Computed values

amorphous SiO2 with 4.1 OH per nm², reaction Ru(PhEt)(Et-chd) → Ru(PhEt)* + Et-chd (with further changes of bonds; Ru(PhEt)(Et-chd) = (1-ethyl-1,4-cyclohexadiene)(ethylbenzene)ruthenium), 1.45 nm² cell | HSE06-D3(BJ)//r2SCAN+rVV10 (remark: r2SCAN+rVV10 missed its lab check on barriers; a higher saddle may lie on the way; a lower path may exist; one patch of a glass that a learned potential made; other bonds change too; the products lie above the transition state; the slab has a lower form) | ETS relative to the separated reactants: 0.36 eV
H interstitial near the amorphous Al2O3/amorphous InGa3Zn2O8 interface, 1.4 Å inside a-InGa3Zn2O8 from interface 2, coordinated by 1 O (q = +1) or 2 Ga (q = -1) | r2SCAN meta-GGA (remark: one site in one model; shallow levels aren't counted) | only stable charge state within the gap of amorphous InGa3Zn2O8: 1 e
perovskite polymorph of BaTiO3, (001) thin film with in-plane lattice fixed to that of SrRuO3, P4mm structure, pseudocubic frame with a ≤ b | r2SCAN+rVV10 (remark: not checked against measurements) | average polar shift of Ti in the a direction: 0.000 angstrom | average Ti polar off-centering along b: 0.000 angstrom | average Ti polar off-centering along c: 0.209 angstrom
N2/Cu(111) | detailed balance with unit sticking on optB88-vdW//rev-vdW-DF2 (remark: the same calculation in rev-vdW-DF2 missed its lab check on binding energies) | log10 of the thermal desorption rate constant k_des in s⁻¹ at 200 °C: 12.2 | log10 of the thermal desorption rate constant k_des in s⁻¹ at 300 °C: 12.2 | log10 of the thermal desorption rate constant k_des in s⁻¹ at 400 °C: 12.2
cubic Laves phase HfMo2, r2SCAN-optimized geometry | HSE06 + Boltzmann transport with a constant mean free path (remark: the same calculation in r2SCAN missed its lab check) | ordinary low-field Hall coefficient RH at 295 K (negative for electrons): -0.252 ×10⁻¹⁰ m³/C
H2 adsorbed on a (111) iridium surface already carrying 1.2 ethylcyclopentadienyl ligands per square nanometer, lateral cell area: 1.61 nm² | optB88-vdW//rev-vdW-DF2 (remark: the same calculation in rev-vdW-DF2 missed its lab check on clean surfaces) | energy of adsorption (negative = exothermic): -0.11 eV
gaseous MgBr⁺, singlet, cation of: magnesium monobromide | ωB97X-D3(BJ) | ZPE: 0.029 eV | vibrational constant ωe: 468 cm^-1
gas-phase reaction Ta(NEt)(OiPr)3 → Ta(NEt)(OiPr)2 + OiPr | CCSD(T)//PBE0-D3(BJ) (remark: not checked against measurements) | BDE at 298 K: 494.4 kJ mol⁻¹
vacuum-separated ZrO2 (100) slab containing 6 cation layers and constructed from the monoclinic structure (space group P21/c), under -3% biaxial strain, clean surfaces | r2SCAN+rVV10 (remark: not checked against measurements; the k-mesh can miss a band edge) | electron affinity (EA) based on the bulk conduction band edge, averaged over the top and bottom surfaces: 3.28 eV
amorphous Al2O3 with 7.2 OH per nm², reaction GeH4 → GeH3* + H*, 1.11 nm² cell | HSE06-D3(BJ)//r2SCAN+rVV10 (remark: r2SCAN+rVV10 missed its lab check on barriers; includes a surface proton's move; one patch of a glass that a learned potential made; the slab has a lower form) | Ea from the adsorbed state: 1.45 eV
parallel bilayer of BN midway between Ab Bc and Ab Ca stacking, sites labeled bottom to top, uppercase for anions and lowercase for cations | DFT-LDA (remark: not checked against measurements) | energy relative to Ab Bc stacking: 4.65 meV per unit cell | van der Waals gap (distance between facing atomic planes): 3.272 angstrom
clean NiSi(010) (Pnma setting, b the shortest axis), C atom (bonded to O and Co, and to Ni of the surface) of intact adsorbed CoCp(CO)2, areal coverage of 0.89 per square nanometer | r2SCAN ΔSCF on r2SCAN+rVV10 geometries (remark: not checked against measurements; the thin slab distorts; the surface is metastable, as it has a lower form; partly dissociated, with a bond stretched by over 18%; a bond of the surface opens) | vacuum-referenced C 1s binding-energy shift ΔEb (adsorbate-free work function φ added) from C attached to O and Co in gaseous (η⁵-C₅H₅)Co(CO)₂: -2.27 eV | initial-state part of the C 1s shift (relative to C bonded to O and Co in gaseous CoCp(CO)2, after adding the adsorbate-free surface's work function): 0.65 eV | final-state (screening) part of the C 1s shift (relative to C bonded to O and Co in gaseous CoCp(CO)2, after adding the adsorbate-free surface's work function): -2.92 eV
alpha-GeSe [Pnma], interstitial O, with the pure elements as reservoirs | HSE06 hybrid DFT (remark: a lower state may be missing; not checked against measurements) | formation energy with the Fermi level at midgap: -1.21 eV | ground-state defect charge for EF − EV = Eg/2: 0.00 e | charge-state 0 formation energy (EF at the VB maximum): -1.21 eV | charge-state -2 formation energy (EF at the VB maximum): 0.88 eV
the gas-phase dissociation CH3CF3 → CF3 + CH3, parent molecule: 1,1,1-trifluoroethane | CCSD(T)//ωB97X-D3(BJ) (remark: not checked against measurements) | dissociation energy at 0 K: 4.38 eV
amorphous HfO2 with 6.7 OH per nm², etch step *Hf + *OH + HF(g) → *Hf-F + H2O(g) (HF turning OH into H2O), 1.19 nm² cell | transition-state theory on r2SCAN+rVV10 (remark: not checked against measurements; one patch of a glass that a learned potential made; other bonds change too; the products lie above the transition state) | base-10 logarithm of the forward rate constant in s⁻¹ at 25 °C, with an intermediate as the initial state: 7.6 | base-10 logarithm of the forward rate constant in s⁻¹ at 250 °C, with an intermediate as the initial state: 10.0 | base-10 logarithm of the forward rate constant in s⁻¹ at 600 °C, with an intermediate as the initial state: 11.2
the product complex of the gas-phase ligand exchange Hf(CH3O)4 + AlH3 → HfH(CH3O)3 + AlH2(CH3O), singlet | r2SCAN-D4//ωB97X-D3(BJ) (remark: not checked against measurements) | relative enthalpy at 298 K (vs. separated reactants): -180.2 kJ mol⁻¹
gas-phase reaction Al(dmap)Cl2 → Al(dmap)Cl + Cl, dmap: 1-dimethylamino-2-propoxide | a collision-limit estimate on ωB97M(2)//PBE0-D3(BJ) with Lindemann falloff (remark: not checked against measurements) | decadic logarithm of the maximum rate coefficient in s⁻¹ at 300 °C in 100 Pa of N2: -30.7
gas-phase electron-impact dissociative ionization GeCl3Br + e⁻ → Br⁺ + GeCl3 + 2e⁻ | CCSD(T)//ωB97X-D3(BJ) (remark: not checked against measurements) | 0 K thermochemical threshold energy: 14.90 eV
N2H4(ads) on β-Mo2N(001) (Mo/N-term.) | RPBE//rev-vdW-DF2 (remark: the same calculation in rev-vdW-DF2 missed its lab check) | energy of adsorption (negative = exothermic): -0.84 eV | ΔE_form (ref. NH3(g) and H2(g)): 1.18 eV
gaseous YO, name: yttrium monoxide | PBE0-D3(BJ)//ωB97X-D3(BJ) (remark: not checked against measurements) | vertical ionisation energy (VIE): 6.18 eV | adiabatic ionization energy (AIE): 6.12 eV | EA_v: 1.17 eV | electron affinity E(optimized neutral) − E(optimized anion): 1.18 eV | vertical electron detachment energy of the anion: 1.23 eV
the (211) twin boundary in rutile SnO2 | HSE06 hybrid DFT (remark: not checked against measurements) | interfacial energy of the grain boundary: 0.995 J/m2
interstitial oxygen at the asymmetric 48.9° Σ51 boundary (1 -4 0)/(-10 -2 7) in body-centred cubic molybdenum, MLIP stability rank 63/121 (rank 1 most stable), solute coverage 0.81 atoms/nm² | r2SCAN meta-GGA | nearest-neighbor O-Mo distance (shortest): 1.96 angstrom | Bader partial charge on the O solute: -1.23 e | volume of the O solute's Voronoi cell: 11.9 Å³
surface reaction Al(CH3CH(CH2)CH3)(CH3O)(ads) → Al(CH3O)(ads) + CH3CH(CH2)CH3(ads) on the Al termination of Al3Ta(110) | RPBE//rev-vdW-DF2 (remark: no saddle, and the path may rise further) | ΔE_max of the proposed path vs. adsorbed reactant: 1.02 eV
H at the Mo(110)/TiN(111) coincidence interface with Ti-terminated TiN, solute coverage 1 atom per 0.98 nm², 14:13 coincidence cell, 0.8° rotation, TiN strained 0.2% and -2.7% | DFT (PBEsol) (remark: the same calculation in r2SCAN missed its lab check; an idealized interface, with no sites tried inside the TiN) | solute-induced change in the work of separation per solute atom in the Rice-Wang model, solute on the Mo side after fracture (negative = embrittling): -0.29 eV